EAM (force field) run on Al₂Mo₃W₂ intermetallic [R-3m] finished: elastic constant C44 = 72.78 GPa, highest zone-centre vibration of the computed cell = 279.2 cm⁻¹, energy of mixing from Al2W5 and Al2Mo5 in the R-3m structure = -35.90 meV/atom, Poisson's ratio (Hill average) = 0.315, longitudinal speed of sound in a polycrystal = 5.343 km/s, transverse speed of sound in a polycrystal = 2.779 km/s
PET-OMAD-S (machine-learned potential) run on scandium indium selenide Sc₂InSe [P6₃/mmc] finished: elastic constant C44 = 58.16 GPa, Poisson's ratio (Hill average) = 0.273, longitudinal speed of sound in a polycrystal = 4.817 km/s, transverse speed of sound in a polycrystal = 2.694 km/s, elastic Debye temperature = 319.8 K
PET-OMat-S (machine-learned potential) run on CaNiCu4 [P-6m2] finished: elastic constant C44 = 52.07 GPa, Poisson's ratio (Hill average) = 0.292
PET-OMat-S (machine-learned potential) run on NbAu₂Ag intermetallic [P4/mmm] finished: elastic constant C44 = 44.68 GPa, Poisson's ratio (Hill average) = 0.362, longitudinal speed of sound in a polycrystal = 3.686 km/s, transverse speed of sound in a polycrystal = 1.712 km/s, elastic Debye temperature = 219.8 K
PET-OMat-S (machine-learned potential) run on YRhAu₂ intermetallic [I4/mmm] finished: elastic constant C44 = 64.47 GPa, Poisson's ratio (Hill average) = 0.335, longitudinal speed of sound in a polycrystal = 3.861 km/s, transverse speed of sound in a polycrystal = 1.923 km/s, elastic Debye temperature = 242.7 K
PET-OMat-S+D3(BJ) (machine-learned potential) run on yttrium zinc nitride YZn₃N₃ [P6₃/mmc] finished: elastic constant C44 = 69.82 GPa, Poisson's ratio (Hill average) = 0.267
PET-OMat-S (machine-learned potential) run on YScSe2 [P-3m1] finished: elastic constant C44 = 67.29 GPa, Poisson's ratio (Hill average) = 0.279, longitudinal speed of sound in a polycrystal = 5.013 km/s, transverse speed of sound in a polycrystal = 2.775 km/s, elastic Debye temperature = 324.7 K
SevenNet-l3i5 (machine-learned potential) run on CuPtF6 [R-3] finished: elastic constant C44 = 18.91 GPa, Poisson's ratio (Hill average) = 0.283, longitudinal speed of sound in a polycrystal = 2.905 km/s, transverse speed of sound in a polycrystal = 1.597 km/s, elastic Debye temperature = 226.7 K